{"formula": "TcLa6Br10", "sg": "P-1, No. 2", "xc": "r²SCAN+rVV10", "effective electron mass at 19° to the [10−1] direction [m_0]": 1.9, "effective electron mass at 10° to the [101] direction [m_0]": 5.2, "m_e* at 8° from the (010) plane normal [m_0]": 31}
{"formula": "C8H28Cu2N12O6S6", "sg": "P-1, No. 2", "xc": "r²SCAN+rVV10", "electron m* at 3° relative to the a axis [m_0]": 49}
{"formula": "ScAgLi2I6", "sg": "R3, No. 146", "xc": "r²SCAN+rVV10", "electron eff. mass (ab plane) [m_0]": 3.1}
{"formula": "MgFe2Mo2O8Cl2", "sg": "C2/m", "xc": "r²SCAN+U", "electron effective mass along b [m_0]": 1.6, "electron mass parallel to the a-axis [m_0]": 2.6, "electron effective mass along c [m_0]": 35}